First-principles data

Formula & Space group & System & Method & Mean distance to the nearest neighbour [Å] & Distance between the film's outermost nuclei [Å] & Shortest distance between two atoms [Å] \\
\hline
VMo4 & C2/m & (001) surface, 10.7 Å film & DFT-r2SCAN & 2.564 & 9.616 & 2.436 \\
orthorhombic GaHf$_{5}$ & Cmmm & (010) slab, 6.5 Å film & DFT-r2SCAN & 2.994 & 4.148 & 2.994 \\